Q: What does r2SCAN+rVV10 give for an unsupported (011) nanosheet comprising 12 cationic layers of orthorhombic Pbcn-HfO$_2$ (pristine surface, indexed using lattice parameters 4.9, 5.7 and 5.2 Å) (remark: this method missed its lab check)?
A: The change from the bulk in the spacing between cation layers 1 and 2 (counted from the surface, mean of both faces) is -19.3 %, the change from the bulk in the spacing between cation layers 2 and 3 (counted from the surface, mean of both faces) is 1.4 %, the change from the bulk in the spacing between cation layers 3 and 4 (counted from the surface, mean of both faces) is 3.9 %, the change from the bulk in the spacing between cation layers 4 and 5 (counted from the surface, mean of both faces) is -2.1 %, the change from the bulk in the spacing between cation layers 5 and 6 (counted from the surface, mean of both faces) is -0.8 % and the change from the bulk in the spacing between cation layers 6 and 7 (counted from the surface, mean of both faces) is 1.3 %.

Task: estimate the r2SCAN with semicore states result for an O atom (bonded to 2 In and 1 Ga at 1.86 to 2.20 Å) in amorphous InGaZnO_x (In/Ga/Zn molar ratio 3/1/1) (non-defective cell, melt-quench realization 2) (remark: such values missed their lab check; a learned potential made the glass).
Answer: quadrupole coupling C_Q of ¹⁷O 5.00 MHz

Task: estimate the harmonic transition-state theory on rev-vdW-DF2 result for the surface reaction Al(CH$_3$CH(CH$_2$)CH$_3$)F$_2$(ads) → AlF$_2$(ads) + CH$_3$CH(CH$_2$)CH$_3$(ads) on the Al termination of Al$_3$Ta(110) (remark: this method missed its lab check on barriers; an earlier saddle may be higher).
Answer: log10 of the forward rate constant in s⁻¹ (200 °C) 2.3, log10 of the forward rate constant in s⁻¹ (300 °C) 4.1, log10 of the forward rate constant in s⁻¹ (400 °C) 5.4, log10 of the backward rate constant in s⁻¹ (300 °C, per site at unit coverages) 10.4 and log10 of the reaction probability per collision from the gas (300 °C) 0.0

Q: What does PBE0-D3(BJ) give for the gas-phase reaction Al(CH3CH(CH3)O)Cl2 → Al(CH3CH(CH3)O)Cl + Cl (remark: not checked against measurements)?
A: The reaction enthalpy at 298 K is 476.2 kJ/mol and the reaction entropy at 298 K and 1 bar is 137 J/(mol K).

Q: What does rev-vdW-DF2 give for the band of the symmetric C-H stretch of CH2 bonded to C and N (the lower in wavenumber of 2 such; one mode per cell) at the reacting site after the step Hf(NEtMe)4 → Hf(NEtMe)3* + NEtMe* on clean (100) face of silicon with p(2×2)-ordered buckled dimers (computational cell 1.2 nm² in area) (remark: the product may have lower forms)?
A: The mean length of the stretching bonds is 1.114 Å.

Task: estimate the HSE06 on r2SCAN geometries result for Si3Ge (P-4m2) with Sn on 6.25% of the Ge sites (7.5×10²⁰ cm⁻³) (ordered alloy, periodic array of neutral dopants, at the undoped r2SCAN lattice, no spin-orbit coupling) (remark: not checked against measurements).
Answer: energy of the conduction valley at 0.33 of the way from Γ to Z relative to the band edge (undoped host) 0.179 eV and change on doping in the energy of the conduction valley at 0.33 of the way from Γ to Z relative to the band edge 0.007 eV

Task: estimate the ωB97M(2)//PBE0-D3(BJ) result for the gas-phase reaction AlMe2(OiPr) + NH3 → AlMe2(NH2) + iPrOH (remark: not checked against measurements).
Answer: reaction enthalpy at 298 K 43.9 kJ/mol

Task: estimate the harmonic transition-state theory on r2SCAN+rVV10//rev-vdW-DF2 result for *SiI$_3$N(C(CH$_3$)(NCH$_3$))(CH$_3$) → *SiI$_2$N(C(CH$_3$)(NCH$_3$))(CH$_3$) + *I on RuSi(110) (CsCl type, Ru/Si-term.) (remark: the same calculation in rev-vdW-DF2 missed its lab check on barriers).
Answer: log10 of the backward rate constant in s⁻¹ (300 °C, per site at unit coverages) -9.3 and log10 of the reaction probability per collision from the gas (300 °C) 0.0